Simulation summary

Task: estimate the DFT (PBE) result for Al$_3$PAs$_2$ [P3m1] (biaxially strained by +1% in the (11$\bar{2}$0) plane).
Answer: harmonic mean of the directional hole effective masses 0.282 m_0, strain-induced change in total energy 2.087 meV per atom and ⟨σ$_∥$⟩ (tension positive) 1.500 GPa

Task: estimate the revPBE+D3(BJ) result for sodium thioantimonite (Na$_3$SbS$_3$) [R3c].
Answer: harmonic mean of the directional hole effective masses 0.941 m_0

Q: What does DFT (PBE) give for TiHfGe$_2$O$_8$ [Pm] (remark: doubtful)?
A: The harmonic mean of the directional hole effective masses is 3.369 m_0.

Q: What does r2SCAN meta-GGA give for a two-dimensional (2D) nanosheet of InAl$_5$Te$_3$Se$_3$ (both in-plane lattice constants changed by +4%)?
A: The harmonic mean of the directional hole effective masses is 2.625 m_0, the strain-induced change in total energy is 26.72 meV per atom and the mean normal membrane stress (tension positive) is 2.909 N/m.

Q: What does PBE+D3(BJ) give for MoWS$_4$ [Pm] (+1% equibiaxial strain in (001), other strain components zero)?
A: The harmonic mean of the directional hole effective masses is 0.643 m_0, the strain-induced change in total energy is 2.920 meV per atom and the ⟨σ$_∥$⟩ (tension positive) is 2.874 GPa.

Task: estimate the PBE+U+D3(BJ) result for double perovskite ZnSr$_2$TeO$_6$ [I4/m] (remark: doubtful).
Answer: harmonic mean of the directional hole effective masses 1.840 m_0

Task: estimate the DFT (PBEsol) result for GeSc$_4$Te$_7$ [P$\bar{3}$m1].
Answer: harmonic mean of the directional hole effective masses 0.433 m_0

Task: estimate the DFT (PBE) result for bismuth tungstate (Bi$_2$WO$_6$) [Cmce] (remark: doubtful).
Answer: harmonic mean of the directional hole effective masses 1.879 m_0

Task: estimate the DFT (PBEsol) result for alpha-silicon nitride (uniaxially strained by -0.5% along [11$\bar{2}$0]) (remark: doubtful).
Answer: harmonic mean of the directional hole effective masses 1.380 m_0

Task: estimate the PBE+D3(BJ) result for Mg$_2$PbI$_6$ [R3m] (uniaxially strained by -1.6% along [0001]).
Answer: harmonic mean of the directional hole effective masses 1.180 m_0, strain-induced change in total energy 0.608 meV per atom and axial stress under uniaxial loading (tensile positive) -0.339 GPa

Task: estimate the r2SCAN meta-GGA result for anhydrite (CaSO4) [Cmcm] (-1.6% biaxial strain in the (001) plane).
Answer: harmonic mean of the directional hole effective masses 3.266 m_0, strain-induced change in total energy 4.546 meV per atom and ⟨σ$_∥$⟩ (tension positive) -3.202 GPa

Q: What does GFN1-xTB (tight binding) give for Mo$_3$WS$_4$Se$_4$ [Pm] (biaxially strained by -2% in the (001) plane) (remark: doubtful: it relaxed to a cell whose proportions differ from the given one's by over 8%)?
A: The harmonic mean of the directional hole effective masses is 1.279 m_0, the strain-induced change in total energy is 8.525 meV per atom and the ⟨σ$_∥$⟩ (tension positive) is -3.832 GPa.